{"formula": "manganese zinc gallium oxide (MnZnGa₄O₈)", "sg": "F4̄3m", "case": "(111) in-plane biaxial strain of -1%", "xc": "HSE06", "largest local magnetic moment (spin contribution) [μB]": 4.518}
{"formula": "vanadium oxide (VO₂)", "sg": "Fmm2", "xc": "HSE06+D3(BJ)", "largest local magnetic moment (spin contribution) [μB]": 0.821}
{"formula": "BiTl2FeO6", "sg": "P1", "case": "spins parallel", "xc": "HSE06", "largest local magnetic moment (spin contribution) [μB]": 4.007}
{"formula": "magnesium nickel oxide (MgNi₂O₄)", "sg": "Cmcm", "xc": "HSE06", "largest local magnetic moment (spin contribution) [μB]": 0.962}
{"formula": "Eu2H3Cl", "sg": "P-3m1", "case": "+2.4% biaxial strain in the (0001) plane, other dimensions held", "xc": "LDA", "largest local magnetic moment (spin contribution) [μB]": 6.809}
{"formula": "calcium vanadium oxide (Ca₂VO₄)", "sg": "I4̄2d", "case": "spin-polarized, FM", "xc": "LDA+U", "largest local magnetic moment (spin contribution) [μB]": 0.937}
{"formula": "Mo₂Ta₂S₅Te₃", "sg": "P3m1", "xc": "HSE06", "largest local magnetic moment (spin contribution) [μB]": 0.445}
{"formula": "cesium lithium chromium hydride (Cs₂LiCrH₆)", "sg": "P3̄m1", "case": "ferromagnetic (0001) planes stacked antiferromagnetically", "xc": "PBEsol", "largest local magnetic moment (spin contribution) [μB]": 2.860, "ΔE vs. ferromagnetic start [meV per Cr atom]": 0.27}